Computed values

Q: What does r2SCAN give for the Na_{In} defect in B2 PdIn (1 out of 16)?
A: The DOS within ~0.4 eV of EF is 0.334 states/eV per atom.

Q: What does SevenNet-l3i5+D3(BJ) (machine-learned potential) give for the neutral Cu_{i} defect in orthorhombic RbCa2Cl5 in Immm, orthorhombic (32-atom supercell, referenced to the pure elements) (remark: doubtful)?
A: The defect formation energy is 1.23 eV.